MnC2N2SeS (Cm)
functional: vdW-DF2
remark: not the ground state; doubtful
reciprocal of the direction-averaged inverse hole effective mass: 3.834 m₀

Ra3BaO4 (Cmmm)
functional: r2SCAN+D4
remark: doubtful
average electron effective mass: 0.50 m₀

NiFe5 (P2/m)
functional: HISS
calculated energy band gap: 0.0 eV

TaWGe2Si2 (Cmmm)
functional: DFT (PBEsol)
E_form: -0.3 eV atom⁻¹

TlInPBi (Cc)
functional: B3LYP
cell volume per atom: 34 Å3/atom

NbV3Pd8 (C2/m)
functional: LDA (VWN)
density of states within about 0.4 eV of the Fermi energy: 0.794 states/eV per atom

InBrI2 (P-1)
functional: rVV10
remark: without LO-TO splitting
ω_max(Γ): 207 1/cm

CrNi5 (F-43m)
functional: r2SCAN meta-GGA
remark: not the ground state
density: 8.248 g/cc
mean NN distance: 2.434 angstrom
a: 6.528 angstrom
Cr-site bond length averaged over the 16 nearest neighbours: 2.737 angstrom

Ni3Sn4 (C2/m), 10 GPa
functional: DFT-LDA
density of states within about 0.2 eV of the Fermi energy: 0.362 states/eV per atom

RuAl2 (Fddd), uniaxially strained by +0.75% along [010]
functional: DFT-LDA
cell volume per atom: 13 Å3/atom

Ge3S5Se (Cm)
functional: rVV10
Hill-averaged shear modulus GH: 21.34 GPa
isotropic Young's modulus in the Voigt–Reuss–Hill (VRH) scheme: 54.37 GPa
isotropic Poisson ratio (VRH): 0.274

Sn3Ge3SeSTe4 (Cm)
functional: optPBE-vdW
remark: doubtful
average electron effective mass: 0.24 m₀

rhombohedral Al4C3
functional: DFT (PBEsol)
calculated smallest valence-to-conduction band gap at the same k-point: 1.950 eV

Cs2ThSnS4 (P2/m)
functional: HISS+SOC
average electron effective mass: 0.59 m₀

BaSr3Pd (I4mm)
functional: LDA (VWN)
density of states within about 0.2 eV of the Fermi energy: 0.721 states/eV per atom

ZrTaSi (I4/mmm)
functional: r2SCAN+SOC
cell volume per atom: 18 Å3/atom